First-principles data

r2SCAN+rVV10//rev-vdW-DF2 run on Ru(dmbd)(CO)3 adsorbed on Ru(0001) precovered with 7.5 NH per nm², 1.59 nm² cell, dmbd: 2,3-dimethylbutadiene (remark: the same calculation in rev-vdW-DF2 missed its lab check on clean surfaces; a ligand is bound by another atom than usual; an adsorbed state may be short-lived) finished: shift in adsorption energy vs. the clean surface (positive if weaker) = 0.74 eV
r2SCAN+rVV10//rev-vdW-DF2 run on Mo(N(CH3)2)4 adsorbed on Mo(110) precovered with 9.1 NH per nm², 1.75 nm² cell (remark: the same calculation in rev-vdW-DF2 missed its lab check on clean surfaces; the layer rearranges into a higher form than its reference, and a lower one may exist; an adsorbed state may be short-lived) finished: shift in adsorption energy vs. the clean surface (positive if weaker) = 2.61 eV
optB88-vdW//rev-vdW-DF2 run on rhodium acetylacetonate Rh(acac)2 on rhodium (111) precovered with silicon at 15.9 atoms/nm², 1.57 nm² cell, acac: acetylacetonate (remark: the same calculation in rev-vdW-DF2 missed its lab check on clean surfaces; it binds differently on the clean surface) finished: shift in adsorption energy vs. the clean surface (positive if weaker) = -0.65 eV